pyrite-type zinc diselenide (space group No. 205), -3% uniaxial strain parallel to [110] / PBE+D4 / calculated band-gap energy 0.6 eV
Bi3SbTe6, sheet / r²SCAN / calculated band-gap energy 1.1 eV
Ni7Fe3Mn2 (space group No. 69), +1% (001) biaxial strain, out-of-plane dimension fixed / DFT-LDA / density of states within about 0.4 eV of the Fermi energy 1.245 states/eV per atom / spin polarization near EF -2.63 % / maximum atom-resolved spin moment 2.547 Bohr magnetons
ZrSnBa2O6 (space group No. 123) / SevenNet-l3i5 (machine-learned potential) / average volume per atom 15 Å^3/atom
ErNi2Si2 (space group I4/mmm), +3% biaxial strain in the (100) plane / GGA-PBEsol (remark: doubtful: the cells may be in different spin or electronic states, so their differences needn't come from the stated change) / net spin moment 0.5 Bohr magnetons per atom
NbTi4N5 (space group No. 12) / GGA-PBE / distance from niobium to the closest atom in its first coordination shell 2.179 Å / longest Nb–neighbour distance in the first coordination sphere 2.191 Å
Al3NAs2 (space group I-4m2) / HSE / calculated band-gap energy 0.9 eV
VZrS2Se2 (space group No. 6), uniaxial ε_[001] = +2%, ε⊥ = 0 / DFT-LDA / density of states within about 0.2 eV of the Fermi energy 0.597 states/eV per atom / spin polarization near EF 54.57 % / maximum atom-resolved spin moment 0.869 Bohr magnetons